Li3(TeO3)(OH) (P2_1/m), mobile holes (h⁺) by r2SCAN with spin–orbit coupling -> Seebeck coefficient at 900 K (doping 1e+18 per cm³) 785 μV/K, Seebeck coefficient at 900 K (doping 1e+19 per cm³) 587 μV/K, Seebeck coefficient at 900 K (doping 1e+20 per cm³) 389 μV/K, Seebeck coefficient at 900 K (doping 1e+21 per cm³) 195 μV/K
Ba3Si2As4 (C2/c), mobile holes (h⁺) by HSE06 with spin–orbit coupling -> Seebeck coefficient at 900 K (doping 1e+18 per cm³) 724 μV/K, Seebeck coefficient at 900 K (doping 1e+19 per cm³) 547 μV/K, Seebeck coefficient at 900 K (doping 1e+20 per cm³) 349 μV/K, Seebeck coefficient at 900 K (doping 1e+21 per cm³) 155 μV/K
WTe2 (R3m), electrons by HSE06 with spin–orbit coupling -> Seebeck coefficient at 900 K (doping 1e+18 per cm³) -560 μV/K, Seebeck coefficient at 900 K (doping 1e+19 per cm³) -500 μV/K, Seebeck coefficient at 900 K (doping 1e+20 per cm³) -309 μV/K, Seebeck coefficient at 900 K (doping 1e+21 per cm³) -137 μV/K
Ag2SiS3 (Cmc2_1), CB electrons by HSE06 with spin–orbit coupling -> Seebeck coefficient at 900 K (doping 1e+18 per cm³) -467 μV/K, Seebeck coefficient at 900 K (doping 1e+19 per cm³) -273 μV/K, Seebeck coefficient at 900 K (doping 1e+20 per cm³) -112 μV/K
ThNiSn (F-43m), CB electrons by r2SCAN with spin–orbit coupling (remark: The undoped crystal's own electrons and holes change the coefficient by 10 μV/K or more up to 10¹⁹ per cm³ at 300 K, up to 10²⁰ at 600 K and up to 10²⁰ at 900 K, and the second set's often at heavier doping and lower temperature too. Those values hang on the gap, and on giving electrons and holes the same relaxation time. HSE06 gives these bands a gap of 0.20 eV) -> Seebeck coefficient at 900 K (doping 1e+18 per cm³) -28 μV/K, Seebeck coefficient at 900 K (doping 1e+19 per cm³) -40 μV/K, Seebeck coefficient at 900 K (doping 1e+20 per cm³) -132 μV/K, Seebeck coefficient at 900 K (doping 1e+21 per cm³) -137 μV/K
ZnInGaSe2S2 (P1), holes by r2SCAN with spin–orbit coupling -> Seebeck coefficient at 900 K (doping 1e+18 per cm³) 754 μV/K, Seebeck coefficient at 900 K (doping 1e+19 per cm³) 556 μV/K, Seebeck coefficient at 900 K (doping 1e+20 per cm³) 360 μV/K, Seebeck coefficient at 900 K (doping 1e+21 per cm³) 180 μV/K
Y3CuGeS7 (P6_3), CB electrons by HSE06 with spin–orbit coupling -> Seebeck coefficient at 900 K (doping 1e+18 per cm³) -718 μV/K, Seebeck coefficient at 900 K (doping 1e+19 per cm³) -520 μV/K, Seebeck coefficient at 900 K (doping 1e+20 per cm³) -323 μV/K, Seebeck coefficient at 900 K (doping 1e+21 per cm³) -129 μV/K
Au3SnP7 (P2_1/m), mobile holes (h⁺) by HSE06 with spin–orbit coupling -> Seebeck coefficient at 900 K (doping 1e+18 per cm³) -15 μV/K, Seebeck coefficient at 900 K (doping 1e+19 per cm³) 256 μV/K, Seebeck coefficient at 900 K (doping 1e+20 per cm³) 228 μV/K, Seebeck coefficient at 900 K (doping 1e+21 per cm³) 68 μV/K
Ru2As3P (Pm), CB electrons by HSE06 with spin–orbit coupling -> Seebeck coefficient at 900 K (doping 1e+18 per cm³) -330 μV/K, Seebeck coefficient at 900 K (doping 1e+19 per cm³) -452 μV/K, Seebeck coefficient at 900 K (doping 1e+20 per cm³) -264 μV/K, Seebeck coefficient at 900 K (doping 1e+21 per cm³) -113 μV/K
BaSrTe4 (P4/nbm), holes by r2SCAN with spin–orbit coupling (remark: The undoped crystal's own electrons and holes change the coefficient by 10 μV/K or more up to 10¹⁸ per cm³ at 600 K and up to 10¹⁹ at 900 K, and the second set's often at heavier doping and lower temperature too. Those values hang on the gap, and on giving electrons and holes the same relaxation time. r2SCAN usually makes a gap too narrow. HSE06 gives these bands a gap of 0.94 eV) -> Seebeck coefficient at 900 K (doping 1e+18 per cm³) 29 μV/K, Seebeck coefficient at 900 K (doping 1e+19 per cm³) 266 μV/K, Seebeck coefficient at 900 K (doping 1e+20 per cm³) 179 μV/K, Seebeck coefficient at 900 K (doping 1e+21 per cm³) 63 μV/K
spinel CdIn2O4 (Fd-3m), mobile holes (h⁺) by r2SCAN with spin–orbit coupling (remark: The undoped crystal's own electrons and holes change the coefficient by 10 μV/K or more up to 10¹⁸ per cm³ at 900 K, and the second set's often at heavier doping and lower temperature too. Those values hang on the gap, and on giving electrons and holes the same relaxation time. r2SCAN usually makes a gap too narrow. HSE06 gives these bands a gap of 2.53 eV; The holes are so heavy that they may hop rather than move in bands, which the calculation assumes) -> Seebeck coefficient at 900 K (doping 1e+18 per cm³) 928 μV/K, Seebeck coefficient at 900 K (doping 1e+19 per cm³) 743 μV/K, Seebeck coefficient at 900 K (doping 1e+20 per cm³) 545 μV/K, Seebeck coefficient at 900 K (doping 1e+21 per cm³) 347 μV/K
ScVO4 (Cmcm), CB electrons by r2SCAN with spin–orbit coupling -> Seebeck coefficient at 900 K (doping 1e+18 per cm³) -705 μV/K, Seebeck coefficient at 900 K (doping 1e+19 per cm³) -507 μV/K, Seebeck coefficient at 900 K (doping 1e+20 per cm³) -313 μV/K, Seebeck coefficient at 900 K (doping 1e+21 per cm³) -147 μV/K
CaSeF6 (R-3), mobile holes (h⁺) by HSE06 with spin–orbit coupling -> Seebeck coefficient at 900 K (doping 1e+18 per cm³) 818 μV/K, Seebeck coefficient at 900 K (doping 1e+19 per cm³) 620 μV/K, Seebeck coefficient at 900 K (doping 1e+20 per cm³) 421 μV/K, Seebeck coefficient at 900 K (doping 1e+21 per cm³) 221 μV/K
Ba2Ag2HfSe5 (C2/m), electrons by HSE06 with spin–orbit coupling -> Seebeck coefficient at 900 K (doping 1e+18 per cm³) -508 μV/K, Seebeck coefficient at 900 K (doping 1e+19 per cm³) -390 μV/K, Seebeck coefficient at 900 K (doping 1e+20 per cm³) -200 μV/K, Seebeck coefficient at 900 K (doping 1e+21 per cm³) -44 μV/K
Zn2SeS (P3m1), CB electrons by HSE06 with spin–orbit coupling -> Seebeck coefficient at 900 K (doping 1e+18 per cm³) -419 μV/K, Seebeck coefficient at 900 K (doping 1e+19 per cm³) -228 μV/K, Seebeck coefficient at 900 K (doping 1e+20 per cm³) -81 μV/K
Cu2CdSnSe3S (Cm), CB electrons by HSE06 with spin–orbit coupling -> Seebeck coefficient at 900 K (doping 1e+18 per cm³) -339 μV/K, Seebeck coefficient at 900 K (doping 1e+19 per cm³) -184 μV/K, Seebeck coefficient at 900 K (doping 1e+20 per cm³) -82 μV/K
LuMoO4Cl (P-1), mobile holes (h⁺) by HSE06 with spin–orbit coupling -> Seebeck coefficient at 900 K (doping 1e+18 per cm³) 768 μV/K, Seebeck coefficient at 900 K (doping 1e+19 per cm³) 570 μV/K, Seebeck coefficient at 900 K (doping 1e+20 per cm³) 370 μV/K, Seebeck coefficient at 900 K (doping 1e+21 per cm³) 166 μV/K
SrAl4O7 (C2/c), CB electrons by r2SCAN with spin–orbit coupling -> Seebeck coefficient at 900 K (doping 1e+18 per cm³) -530 μV/K, Seebeck coefficient at 900 K (doping 1e+19 per cm³) -334 μV/K, Seebeck coefficient at 900 K (doping 1e+20 per cm³) -152 μV/K
PbSe3 (P2_1/m), mobile holes (h⁺) by r2SCAN with spin–orbit coupling (remark: The undoped crystal's own electrons and holes change the coefficient by 10 μV/K or more up to 10¹⁸ per cm³ at 300 K, up to 10¹⁹ at 600 K and up to 10²⁰ at 900 K, and the second set's often at heavier doping and lower temperature too. Those values hang on the gap, and on giving electrons and holes the same relaxation time. r2SCAN usually makes a gap too narrow. HSE06 gives these bands a gap of 0.39 eV) -> Seebeck coefficient at 900 K (doping 1e+18 per cm³) 98 μV/K, Seebeck coefficient at 900 K (doping 1e+19 per cm³) 134 μV/K, Seebeck coefficient at 900 K (doping 1e+20 per cm³) 242 μV/K, Seebeck coefficient at 900 K (doping 1e+21 per cm³) 107 μV/K
BaMgSiO4 (P63), holes by r2SCAN with spin–orbit coupling (remark: The holes are so heavy that they may hop rather than move in bands, which the calculation assumes) -> Seebeck coefficient at 900 K (doping 1e+18 per cm³) 882 μV/K, Seebeck coefficient at 900 K (doping 1e+19 per cm³) 684 μV/K, Seebeck coefficient at 900 K (doping 1e+20 per cm³) 486 μV/K, Seebeck coefficient at 900 K (doping 1e+21 per cm³) 288 μV/K
Bi2Ti2O7 (C2/m), mobile holes (h⁺) by r2SCAN with spin–orbit coupling -> Seebeck coefficient at 900 K (doping 1e+18 per cm³) 755 μV/K, Seebeck coefficient at 900 K (doping 1e+19 per cm³) 557 μV/K, Seebeck coefficient at 900 K (doping 1e+20 per cm³) 359 μV/K, Seebeck coefficient at 900 K (doping 1e+21 per cm³) 166 μV/K
Ti2O(PO4)2 (P-1), mobile holes (h⁺) by r2SCAN with spin–orbit coupling (remark: The holes are so heavy that they may hop rather than move in bands, which the calculation assumes) -> Seebeck coefficient at 900 K (doping 1e+18 per cm³) 808 μV/K, Seebeck coefficient at 900 K (doping 1e+19 per cm³) 609 μV/K, Seebeck coefficient at 900 K (doping 1e+20 per cm³) 411 μV/K, Seebeck coefficient at 900 K (doping 1e+21 per cm³) 218 μV/K
Sr3(BO3)As (P6_3/mmc), mobile holes (h⁺) by r2SCAN with spin–orbit coupling -> Seebeck coefficient at 900 K (doping 1e+18 per cm³) 765 μV/K, Seebeck coefficient at 900 K (doping 1e+19 per cm³) 567 μV/K, Seebeck coefficient at 900 K (doping 1e+20 per cm³) 368 μV/K, Seebeck coefficient at 900 K (doping 1e+21 per cm³) 168 μV/K
Na2BaSi2O6 (P2_1), mobile holes (h⁺) by HSE06 with spin–orbit coupling -> Seebeck coefficient at 900 K (doping 1e+18 per cm³) 816 μV/K, Seebeck coefficient at 900 K (doping 1e+19 per cm³) 617 μV/K, Seebeck coefficient at 900 K (doping 1e+20 per cm³) 419 μV/K, Seebeck coefficient at 900 K (doping 1e+21 per cm³) 225 μV/K
Pt2CuIn (P4/mmm), CB electrons by r2SCAN with spin–orbit coupling (remark: The undoped crystal's own electrons and holes change the coefficient by 10 μV/K or more up to 10²¹ per cm³ at 300 K, up to 10²¹ at 600 K and up to 10²¹ at 900 K, and the second set's often at heavier doping and lower temperature too. Those values, of which some even have their sign reversed, hang on the overlap, and on giving electrons and holes the same relaxation time) -> Seebeck coefficient at 900 K (doping 1e+18 per cm³) 1 μV/K, Seebeck coefficient at 900 K (doping 1e+19 per cm³) 1 μV/K, Seebeck coefficient at 900 K (doping 1e+20 per cm³) 1 μV/K, Seebeck coefficient at 900 K (doping 1e+21 per cm³) 0 μV/K
AuNb(PO4)2 (C2/m), holes by HSE06 with spin–orbit coupling (remark: The holes are so heavy that they may hop rather than move in bands, which the calculation assumes) -> Seebeck coefficient at 900 K (doping 1e+18 per cm³) 794 μV/K, Seebeck coefficient at 900 K (doping 1e+19 per cm³) 596 μV/K, Seebeck coefficient at 900 K (doping 1e+20 per cm³) 397 μV/K, Seebeck coefficient at 900 K (doping 1e+21 per cm³) 193 μV/K
RbAu(SO4)2 (P-1), CB electrons by HSE06 with spin–orbit coupling (remark: The electrons are so heavy that they may hop rather than move in bands, which the calculation assumes) -> Seebeck coefficient at 900 K (doping 1e+18 per cm³) -811 μV/K, Seebeck coefficient at 900 K (doping 1e+19 per cm³) -613 μV/K, Seebeck coefficient at 900 K (doping 1e+20 per cm³) -414 μV/K, Seebeck coefficient at 900 K (doping 1e+21 per cm³) -209 μV/K
Ag4ZrSe4 (I-42m), holes by r2SCAN with spin–orbit coupling -> Seebeck coefficient at 900 K (doping 1e+18 per cm³) 753 μV/K, Seebeck coefficient at 900 K (doping 1e+19 per cm³) 560 μV/K, Seebeck coefficient at 900 K (doping 1e+20 per cm³) 363 μV/K, Seebeck coefficient at 900 K (doping 1e+21 per cm³) 174 μV/K
NaZn(SO4)F (C2/c), holes by r2SCAN with spin–orbit coupling -> Seebeck coefficient at 900 K (doping 1e+18 per cm³) 852 μV/K, Seebeck coefficient at 900 K (doping 1e+19 per cm³) 654 μV/K, Seebeck coefficient at 900 K (doping 1e+20 per cm³) 456 μV/K, Seebeck coefficient at 900 K (doping 1e+21 per cm³) 257 μV/K
Na4OI2 (I4/mmm), electrons by HSE06 with spin–orbit coupling -> Seebeck coefficient at 900 K (doping 1e+18 per cm³) -478 μV/K, Seebeck coefficient at 900 K (doping 1e+19 per cm³) -283 μV/K, Seebeck coefficient at 900 K (doping 1e+20 per cm³) -114 μV/K
Cu3AsSeS3 (Cm), CB electrons by HSE06 with spin–orbit coupling -> Seebeck coefficient at 900 K (doping 1e+18 per cm³) 8 μV/K, Seebeck coefficient at 900 K (doping 1e+19 per cm³) -162 μV/K, Seebeck coefficient at 900 K (doping 1e+20 per cm³) -202 μV/K, Seebeck coefficient at 900 K (doping 1e+21 per cm³) -86 μV/K
AlVMoO7 (Pnma), holes by r2SCAN with spin–orbit coupling -> Seebeck coefficient at 900 K (doping 1e+18 per cm³) 821 μV/K, Seebeck coefficient at 900 K (doping 1e+19 per cm³) 623 μV/K, Seebeck coefficient at 900 K (doping 1e+20 per cm³) 425 μV/K, Seebeck coefficient at 900 K (doping 1e+21 per cm³) 232 μV/K